Calculated properties

Formula & System & Functional & Remark & ⁶⁷Zn NQCC (C_Q) [MHz] & EFG tensor asymmetry \\
\hline
InGaZnO4 (amorphous, low density, 5.53 g/cm³) & Zn atom (bonded to 4 O; to 5 O without the defect; 3.78 Å from the defect) at interstitial H (charge -1; as a hydroxyl; nearest metals Zn at 2.3 Å, In at 2.6 Å, Zn at 2.9 Å, In at 2.9 Å and Ga at 2.9 Å) & r²SCAN & such values missed their lab check; a learned potential made the glass; metals trap two of the electrons, and in HSE06 such forms are almost never as stable as charge +1 & 27.8 & 0.53 \\